DFT results

monoclinic HfO2 (P21/c), interstitial Hf, net spin 1 μB at charge +1 and 0 μB at charge 0, in a metastable form at charge 0 by HISS (remark: the host also self-traps holes; such values missed their lab check) -> full width at half maximum of the emission band at 0 K for hole capture at charge 0 0.47 eV